Ni2ZnGe2 in P-3m1 | r²SCAN | mean E_vac for a set of vacancies: 0.21 eV
In16SnGe7Te32 in I-4, (101) surface | r²SCAN | surface energy: 0.19 J/m²
Sr2PdIn6(11-20) slab in P-3m1, No. 164 | r²SCAN | work function: 3.46 eV
SrMg5 in P6/mmm, (10-11) surface | r²SCAN | surface energy: 0.76 J/m²
Ba7ZnAs16S32 in P1, No. 1 | HSEsol | ρ_calc: 3.74 g/cm3 | energy relative to the most stable decomposition products: 73 meV per atom
cation-ordered rock-salt lithium orthoniobate | r²SCAN | ρ_calc: 3.99 g/cm3 | energy relative to the most stable decomposition products: -35 meV per atom | cohesion energy: 5.44 eV per atom
Ga2AlN3(100) slab in Cmc21, No. 36 | r²SCAN | surface energy: 1.99 J/m²
Ca3AlO in Pm-3m, No. 221 | r²SCAN | bulk modulus: 55 GPa
Mn2NbS6 in C2/m, No. 12 | r2SCAN+U+rVV10 | ρ_calc: 3.67 g/cm3 | energy relative to the most stable decomposition products: 153 meV per atom | Fermi-level density of states: 0.19 per eV per atom
LiHf3N4 in Pm-3m | r²SCAN | volume: 11.0 Å^3/atom
Ba2RhAg in P63/mmc, (0001) surface | r2SCAN+rVV10 | work function: 2.52 eV
SrCaPb in Pnma | r²SCAN | bulk modulus: 30 GPa